Computed values

rutile TiO2 (P42/mnm), Al on Ti's site next to F on O's site, charge +1, spin 1/2, about C1 symmetry, nucleus: O with 3 Ti at 1.90 to 2.01 Å, 2.79 Å from the atom with the most spin, mean of 2 alike | HSE06 | oxygen-17 hyperfine interaction tensor eigenvalue closest to zero: -0.83 MHz | ¹⁷O A-tensor eigenvalue of intermediate magnitude: -1.08 MHz | principal component of A(¹⁷O) with the largest absolute value: -12.2 MHz | A_iso^core(¹⁷O): 3.01 MHz
m-HfO2, yttrium–tantalum complex (Y_Hf–Ta_Hf), charge -1, spin 1/2, about C1 symmetry, nucleus: O with 3 Hf at 2.11 to 2.28 Å and 1 Ta at 2.21 Å, 2.21 Å from the atom with the most spin | HSE06 (remark: the sign means little, as η is near 1) | ¹⁷O NQCC: -1.13 MHz | asymmetry of the EFG tensor: 1
alpha-quartz SiO2, vacancy–magnesium complex (V_O–Mg_Si), N↑ − N↓ equivalent to 0 μB at q = 0 and 1 μB at q = -1, higher-lying local minimum at q = -1 | HSE06 (remark: one vibration describes it poorly; from an extrapolated curve; such barriers missed their lab check, and real ones can be far lower) | classical e⁻ capture barrier (CCD curve crossing, q_initial = 0): 0.23 eV | ΔEb for e⁻ capture (Marcus), initial charge state 0: 0.06 eV
gaseous Pt(cod), name: (1,5-cyclooctadiene)platinum | G0W0@ωB97X-D3(BJ)//ωB97X-D3(BJ) (remark: not checked against measurements) | negative of the energy of occupied level 13 relative to vacuum, counted from the highest, degenerate levels grouped: 13.9 eV | negative of the energy of occupied level 14 relative to vacuum, counted from the highest, degenerate levels grouped: 14.0 eV | negative of the energy of occupied level 15 relative to vacuum, counted from the highest, degenerate levels grouped: 14.6 eV | negative of the energy of occupied level 16 relative to vacuum, counted from the highest, degenerate levels grouped: 15.5 eV | negative of the energy of occupied level 17 relative to vacuum, counted from the highest, degenerate levels grouped: 16.5 eV | negative of the energy of occupied level 18 relative to vacuum, counted from the highest, degenerate levels grouped: 17.0 eV
Ta2N (P-3m1), free-standing 2.94 nm thick (0001) film, 18 atomic layers, both faces Ta-terminated and cut 1.26 Å above the next N layer, 300 K, current along [11-20] | RPBE on rescaled r2SCAN geometries (remark: not checked against measurements) | Sharvin conductance per unit width with EF shifted by -0.2 eV: 22.2 G₀/nm | Sharvin conductance per unit width with EF shifted by -0.1 eV: 19.7 G₀/nm | Sharvin conductance per unit width with EF shifted by +0.1 eV: 21.5 G₀/nm | Sharvin conductance per unit width with EF shifted by +0.2 eV: 22.4 G₀/nm
amorphous multicomponent oxide with In, Ga and Zn cations in a mole ratio of 2:1:3, O atom (of a hydroxyl; neighbours Zn at 2.00 Å (which has 4 O), In at 2.14 Å (5 O), In at 2.15 Å (5 O); H at 0.980 Å; 0.98 Å from the defect) at an O vacancy with two H 3.6 and 3.9 Å away (charge +2; as one H on metal and a hydroxyl; the missing O was bonded to 1 In and 3 Zn; the metals nearest to the vacant site are Zn at 1.7 Å, Zn at 2.2 Å, Zn at 2.2 Å, In at 2.5 Å and Zn at 3.0 Å) | HSE06 on r2SCAN geometries (remark: such values missed their lab check; a learned potential made the glass) | C_Q(¹⁷O): -5.46 MHz | asymmetry ηQ of the quadrupole coupling tensor: 0.13
Pt (Fm-3m), S trapped at a vacancy, S next to 8 Pt | r2SCAN (remark: run without spin, though r2SCAN would give the crystal moments) | q_Bader(S): -0.01 e | Bader atomic volume of sulfur: 13.0 Å³
gas-phase formation of InH2Cl and HCl from InHCl2 and H2 by protonolysis | PBE0-D3(BJ)//ωB97X-D3(BJ) (remark: the same calculation in ωB97M-V missed its lab check on activation energies) | activation enthalpy ΔH‡ at 298 K for the singlet pathway from isolated reactants: 111.2 kJ/mol
ferroelectric Pca2_1 Hf0.5Zr0.5O2(001) film sandwiched between O-terminated RuO2(100) electrodes under short-circuit conditions, 8 cation planes thick, ordered alloy, rutile RuO2 strained to fit the film, abrupt single-domain model, polarization counted from cubic fluorite, with 1/2 N added for each outermost cation at its top interface, polarized toward the top interface | r2SCAN+rVV10 (remark: not checked against measurements; sensitive to spin) | electric field in the film perpendicular to the interfaces (positive in the polarisation direction): -2.0 MV/cm
bare m-ZrO2(-111), reaction TiCl3* → TiCl2* + Cl* (further dissociation; following TiCl4 → TiCl3* + Cl*; the grafted Ti is bonded to two O of the surface), in-plane supercell area 1.33 nm² | transition-state theory on HSE06-D3(BJ)//r2SCAN+rVV10 (remark: not checked against measurements) | lg(k/s⁻¹) at 100 °C: 11.5 | lg(k/s⁻¹) at 200 °C: 11.7 | lg(k/s⁻¹) at 300 °C: 11.8 | lg(k/s⁻¹) at 400 °C: 11.9
Os (P63/mmc), K on Os's site | PBEsol on r2SCAN geometries (remark: not checked against measurements) | solution energy of K relative to bulk K: 7.85 eV
reaction Si3H8* → SiH3SiH2* + SiH3* on Co/Si-terminated CoSi(100) precovered with 1.9 (EtCp) per nm², slab cell with a surface area of 1.56 nm² | RPBE//rev-vdW-DF2 (remark: not checked against measurements; it may split as it lands) | reaction energy with each species adsorbed separately: -0.78 eV